Formula & Space group & Functional & Result \\
\hline
tetragonal NaMg4V3O12 & I-42d & r2SCAN + spin-orbit coupling & valence spin splitting 3 meV; valence spin splitting coefficient α 0.08 eV Å; conduction spin splitting 0.00 meV \\
tetragonal Rb5Te3 & I4/m & r2SCAN+rVV10 & formation energy -1.2 eV per atom \\
monoclinic MgCo2V2O8 & C2/m & r2SCAN+U & net magnetic moment 0.0 μB per atom \\
Li4Bi2O5 & P-1 & HSE06 & calculated least direct gap 3.59 eV; calculated band gap with spin-orbit coupling 3.47 eV; calculated least direct gap with spin-orbit coupling 3.49 eV \\
monoclinic C8H10O5 & P21 & r2SCAN+rVV10 & formation energy -0.4 eV per atom \\
SrTi2O5 & Cmcm & r2SCAN & elastic constant (C44) 64.7 GPa; elastic constant (C55) 103 GPa; elastic constant (C66) 60.9 GPa \\
tetragonal SrNi4SbAs2 & P4/mmm & r2SCAN & mean Bader charge (Sr) 1.44 e; mean Bader charge (Ni) -0.02 e; mean Bader charge (Sb) 0.17 e; mean Bader charge (As) -0.76 e \\
Ba2Mg6PdZn & Fm-3m & r2SCAN & site moments (Ba) 0.19 μB; site moments (Pd) 0.09 μB; site moments (Zn) -0.04 μB \\
triclinic C22H16N2O14 & P-1 & r2SCAN+rVV10 & elastic constant (C11) 26.6 GPa; elastic constant (C12) 18.1 GPa; elastic constant (C13) 7.4 GPa; elastic constant (C22) 31.5 GPa; elastic constant (C23) 18.9 GPa; elastic constant (C33) 53.8 GPa \\
tetragonal NiTaO4 & I41md & r2SCAN+U & shear modulus 90.8 GPa; Young's modulus 235 GPa; Poisson ratio 0.29; density 7.83 g/cm³; hydrostatic bulk modulus 188 GPa; universal anisotropy index 1.4 \\
Ag12TeO7 & R-3 & r2SCAN & reflectance (450 nm) 30 %; reflectance (550 nm) 30 %; reflectance (633 nm) 26 %; reflectance (650 nm) 26 % \\
rhombohedral indium metal (In) & R-3m & r2SCAN & permittivity at 633 nm (ε1) -24; permittivity at 633 nm (ε2) 36 \\